Task: estimate the DFT-PBEsol result for Ba$_{6}$SiGeO$_{10}$ (I$\bar{4}$2m).
Answer: highest zone-centre vibration of the computed cell 866.4 cm⁻¹

Task: estimate the RPBE result for Sn$_{2}$TiHfO$_{8}$ (Imm2).
Answer: energy of formation -2.21 eV per atom